[r²SCAN] a-ZrO2/crystalline AgPt interface, interfacial oxygen 7 nm⁻² (remark: a learned potential made the glass; this method failed its lab check): effective metal work function = 6.249 eV
[r²SCAN with HSE06 band edges] Sc3CoC4 on Si(111) (remark: this method failed its lab check): barrier height ΦBn = 0.47 eV, barrier height ΦBp = 0.65 eV
[r²SCAN with hybrid band edges] a-Zr0.6Al0.4O1.8/4H-SiC interface (remark: a learned potential made the glass): valence band offset (hole barrier) = 2.44 eV
[r²SCAN+rVV10] Ru(0001) on MoB(112) (α-MoB structure): ideal work of separation = 4.73 J/m^2, work of adhesion (limited to the metal's work of cohesion) = 4.73 J/m^2, contact angle (CA) = 63 degrees, interlayer distance at the interface = 1.75 Å
[r²SCAN with HSE06 band edges] YCu2/3C-SiC (110) interface (remark: this method failed its lab check): barrier height ΦBn = 0.83 eV, barrier height ΦBp = 1.39 eV
[r²SCAN+rVV10 with HSE06 band edges] P2_1/m V2O5 (001) covered by Pnma Cr3C (001) (remark: this method failed a lab check: a barrier's change between two metals on one substrate): barrier height ΦBn = 0.28 eV, barrier height ΦBp = 2.55 eV
[r²SCAN+rVV10] R-3c Cr2O3 (0001) grown on R-3c Fe2O3 (0001): ideal work of separation = 3.46 J/m^2, shortest interatomic distance across the interface = 2.04 Å, interfacial dipole energy = 0.76 eV
[r²SCAN+rVV10] Fm-3m Rh(100) on Fd-3m Si(100): shortest interatomic distance across the interface = 2.30 Å, interfacial dipole energy = 0.10 eV
[r²SCAN+rVV10 with dielectric-dependent hybrid r²SCAN band edges] F-43m ZnSe (110)/P-4m2 AlInP2 (100) [zincblende (110)] junction, fit 3 (remark: this method missed its lab check): barrier height for holes going from ZnSe to AlInP2 = -0.59 eV, barrier height for electrons going from AlInP2 to ZnSe = -0.21 eV
[r²SCAN with HSE06 band edges] Gd/AlGaN2 (10-10) interface (remark: this method failed its lab check; 4f levels left out): barrier height ΦBn = 0.75 eV, barrier height ΦBp = 3.43 eV
[r²SCAN+rVV10] I4/mmm In (101) grown on C2/c Ta2O5 (100): shortest interatomic distance across the interface = 2.44 Å, interfacial dipole energy = -0.50 eV
[r²SCAN] Ni2Si/GaAs (001) interface: interfacial energy = 1.56 J/m^2